Computed values

Formula	Space group	System	Theory	Remark	Magnetic moment [Bohr magnetons per atom]
RbCaVCl$_6$	#149	-	mBEEF	-	0.2
CoNi$_5$(100) surface	#65	10.4-Å-thick slab	HSEsol	doubtful: the run may have ended in a false, metastable or unconverged electronic or spin state	1.0
Mo3Co	Pm-3n	-	AM05+SOC	-	0.3
CaFe2SiP	-	(100) film, about 8 Å thick, with Sr for the outermost Ca	r2SCAN	-	0.9
Zn3CoTe4O12	P-1	-	r²SCAN+rVV10	-	0.1
VCo3Ni3	P63/m	-	PBEsol	-	0.7
Co$_2$CuAl$_3$(110) surface	#123	6.0-Å-thick slab	r2SCAN	doubtful	0.2
K2VBr6	C2/m	(110) surface, 11.7 Å film	r2SCAN	-	0.1
VRhAs(100) surface	#62	6.0-Å-thick slab	PBEsol	-	0.0
EuPd$_3$	#221	-	HSEsol	-	1.5
WFePt2	I4/mmm	(100) surface, 5.7 Å film	vdW-DF-C09	-	0.7
MnFeAl(100) surface	#129	11.2-Å-thick slab	PBEsol	-	1.0